First-principles data

Compound  Space group  Functional  R(450 nm) [%]  R(550 nm) [%]  R(633 nm) [%]  R(650 nm) [%]
Cs-Au-Cd compound Cs2Au2Cd3  C2/m  r2SCAN meta-GGA  55  53  59  59
Hf-Ni-Pd compound HfNi4Pd  F-43m  r2SCAN meta-GGA  53  59  65  66